Calculated properties

r2SCAN+U+rVV10 gives Rb6VCl8 in Fm-3m a ⟨q_Bader⟩(Rb) of 0.86 e, a ⟨q_Bader⟩(V) of 1.46 e and a ⟨q_Bader⟩(Cl) of -0.82 e. r2SCAN+U predicts that monoclinic Sr3YFe2O8 in #8 has a ⟨q_Bader⟩(Sr) of 1.59 e, a ⟨q_Bader⟩(Y) of 2.19 e, a ⟨q_Bader⟩(Fe) of 1.91 e and a ⟨q_Bader⟩(O) of -1.35 e. r2SCAN+rVV10 gives C10H18FNO3 in P21 a ⟨q_Bader⟩(C) of 0.43 e, a ⟨q_Bader⟩(H) of 0.07 e, a ⟨q_Bader⟩(O) of -1.21 e, a ⟨q_Bader⟩(N) of -1.27 e and a ⟨q_Bader⟩(F) of -0.68 e. r2SCAN+rVV10 predicts that monoclinic CaLa2ZrAs4 in #10 has a ⟨q_Bader⟩(Ca) of 1.40 e, a ⟨q_Bader⟩(La) of 1.63 e, a ⟨q_Bader⟩(Zr) of 1.83 e and a ⟨q_Bader⟩(As) of -1.62 e. r2SCAN+rVV10 predicts that C16H13BrO2 in P21 has a ⟨q_Bader⟩(C) of 0.10 e, a ⟨q_Bader⟩(H) of 0.07 e, a ⟨q_Bader⟩(O) of -1.18 e and a ⟨q_Bader⟩(Br) of -0.08 e. r²SCAN gives trigonal FrAsP2O8 in #147 a ⟨q_Bader⟩(Fr) of 0.94 e, a ⟨q_Bader⟩(As) of 3.06 e, a ⟨q_Bader⟩(P) of 3.88 e and a ⟨q_Bader⟩(O) of -1.47 e. r2SCAN+rVV10 predicts that trigonal CsKCd2BiSb in #156 has a ⟨q_Bader⟩(Cs) of 0.72 e, a ⟨q_Bader⟩(K) of 0.77 e, a ⟨q_Bader⟩(Cd) of 0.13 e, a ⟨q_Bader⟩(Bi) of -0.82 e and a ⟨q_Bader⟩(Sb) of -0.92 e. r²SCAN predicts that rhombohedral Ag in #166 has a ⟨q_Bader⟩(Ag) of 0.00 e. r²SCAN predicts that tetragonal Mg2Pd9Sn in #107 has a ⟨q_Bader⟩(Mg) of 1.62 e, a ⟨q_Bader⟩(Pd) of -0.46 e and a ⟨q_Bader⟩(Sn) of 0.89 e. r²SCAN gives tetragonal BaMg12 in #139 a ⟨q_Bader⟩(Ba) of 1.03 e. r2SCAN+rVV10 gives rhombohedral Mn2Te2Se in #166 a ⟨q_Bader⟩(Mn) of 1.02 e, a ⟨q_Bader⟩(Te) of -0.49 e and a ⟨q_Bader⟩(Se) of -1.05 e. r²SCAN predicts that Ag2HgGeS4 in Pc has a ⟨q_Bader⟩(Ag) of 0.45 e, a ⟨q_Bader⟩(Hg) of 0.61 e, a ⟨q_Bader⟩(Ge) of 1.42 e and a ⟨q_Bader⟩(S) of -0.74 e. r²SCAN predicts that cubic ScCuAuAl in #216 has a ⟨q_Bader⟩(Sc) of 1.58 e, a ⟨q_Bader⟩(Cu) of -0.70 e, a ⟨q_Bader⟩(Au) of -2.10 e and a ⟨q_Bader⟩(Al) of 1.21 e. r2SCAN+rVV10 gives triclinic Fr2TeSe8 in #2 a ⟨q_Bader⟩(Fr) of 0.81 e, a ⟨q_Bader⟩(Te) of 0.35 e and a ⟨q_Bader⟩(Se) of -0.25 e. r²SCAN gives monoclinic Sr3Ni2Ge4 in #12 a ⟨q_Bader⟩(Sr) of 1.39 e, a ⟨q_Bader⟩(Ni) of -0.59 e and a ⟨q_Bader⟩(Ge) of -0.75 e. r²SCAN predicts that Fr2KYF6 in Fm-3m has a ⟨q_Bader⟩(Fr) of 0.93 e, a ⟨q_Bader⟩(K) of 0.89 e, a ⟨q_Bader⟩(Y) of 2.35 e and a ⟨q_Bader⟩(F) of -0.85 e. r²SCAN predicts that monoclinic CsUBS4 in #11 has a ⟨q_Bader⟩(Cs) of 0.84 e, a ⟨q_Bader⟩(U) of 2.15 e, a ⟨q_Bader⟩(B) of 1.56 e and a ⟨q_Bader⟩(S) of -1.14 e. r2SCAN+rVV10 predicts that (NH4)2TiP4O13 in P-1 has a ⟨q_Bader⟩(N) of -1.17 e, a ⟨q_Bader⟩(H) of 0.51 e, a ⟨q_Bader⟩(Ti) of 2.46 e, a ⟨q_Bader⟩(P) of 3.87 e and a ⟨q_Bader⟩(O) of -1.51 e. r2SCAN+rVV10 gives monoclinic MnSe5 in #10 a ⟨q_Bader⟩(Mn) of 1.14 e and a ⟨q_Bader⟩(Se) of -0.23 e. r²SCAN gives orthorhombic SrPt3In3 in #59 a ⟨q_Bader⟩(Sr) of 1.45 e, a ⟨q_Bader⟩(Pt) of -1.11 e and a ⟨q_Bader⟩(In) of 0.63 e. r²SCAN gives orthorhombic RbKPb2F6 in #38 a ⟨q_Bader⟩(Rb) of 0.91 e, a ⟨q_Bader⟩(K) of 0.90 e, a ⟨q_Bader⟩(Pb) of 1.55 e and a ⟨q_Bader⟩(F) of -0.82 e. r²SCAN gives Hf2AgIn in P4/mmm a ⟨q_Bader⟩(Hf) of 0.97 e, a ⟨q_Bader⟩(Ag) of -1.11 e and a ⟨q_Bader⟩(In) of -0.83 e. r²SCAN predicts that hexagonal HfZn2 in #189 has a ⟨q_Bader⟩(Hf) of 1.40 e and a ⟨q_Bader⟩(Zn) of -0.70 e. r²SCAN predicts that ScGa in Pm-3m has a ⟨q_Bader⟩(Sc) of 1.36 e and a ⟨q_Bader⟩(Ga) of -1.36 e.